Computed values

Crystal	Symmetry	Functional	Result
orthorhombic Ba<sub>2</sub>Mn<sub>5</sub>C<sub>4</sub>	#42	PBE	formation energy 0.18 eV atom⁻¹
CdSbS2Br	C2/m	r²SCAN	minimum first-shell distance around S 2.480 Å; longest S bond length in the first coordination shell 3.000 Å